First-principles data

- amorphous SiO2 with 4.1 OH/nm², band of the C-C stretch of CH3 bonded to C (mixed with the N-C stretch of CH3 bonded to N; the higher in wavenumber of 2 such; one mode per cell) at the reacting site before the step O-H* + O-Hf(NEtMe)3* → (O)2Hf(NEtMe)2* + HNEtMe (earlier: Hf(NEtMe)4 binds at O-H and loses NEtMe as HNEtMe), simulation cell of 1.5 nm²: rev-vdW-DF2 (remark: such values missed their lab check in r2SCAN+rVV10; one small patch, and a learned potential made the glass) harmonic frequency 1013 cm⁻¹